Computed values

AgBi3O6 (No. 10) | DFT-PBEsol | lattice constant a: 3.922 Å | lattice constant b: 5.664 Å | lattice constant c: 6.916 Å | density: 9.165 g/cm³ | mean distance to the nearest neighbour: 2.138 Å | β of the conventional cell: 101.6 °